DFT results

rev-vdW-DF2 run on decomposition of adsorbed RhO(CH2CHCHCH2) to adsorbed RhO and adsorbed CH2CHCHCH2 on the Rh(111) surface (remark: this method puts whole depositions too far uphill) finished: ΔE of reaction with adsorbates at infinite separation = 0.24 eV
r2SCAN+rVV10//rev-vdW-DF2 run on the reaction PF2* → PF* + F* on Al/Rh-terminated RhAl(110) (remark: not checked against measurements) finished: ΔE of reaction with adsorbates at infinite separation = 0.24 eV
optB88-vdW//rev-vdW-DF2 run on the reaction Hf(N(CH3)2)3(NH2)* → Hf(N(CH3)2)2(NH2)* + N(CH3)2* on Hf/N-terminated HfN(100) (remark: this method puts whole depositions too far uphill; the program warned about an electronic state) finished: ΔE of reaction with adsorbates at infinite separation = 0.63 eV
rev-vdW-DF2 run on Ti(C6H6)(NH3)* → Ti(NH3)* + C6H6* on N/Ti-terminated TiN(100) (remark: this method puts whole depositions too far uphill) finished: ΔE of reaction with adsorbates at infinite separation = 1.55 eV